formula, space group, case, functional, result
Fe-Zn compound Fe5Zn4, I4/mmm, -, r2SCAN+SOC, magnetic anisotropy constant 0.39 MJ/m³; magnetic anisotropy energy 0.055 meV per magnetic atom; magnetic anisotropy field 0.73 T; magnetic hardness parameter 0.52; bound on the energy product 363 kJ/m³
Co3CuGa4, P4/mmm, -, r2SCAN+SOC, magnetic anisotropy constant -0.047 MJ/m³; magnetic anisotropy energy -0.0094 meV per magnetic atom
Ba6Te3SeS2, C2/m, "S_Te defect, 4g position, fractional coordinates 0, 0.34, 0, growth environment where the defect forms most readily", r2SCAN+rVV10 with HSE06 band edges, formation energy with Fermi level in mid gap 0.15 eV
BaSrNiO4, I4mm, -, r²SCAN, mean spins by Hirshfeld partitioning (Ni) 0.63 μB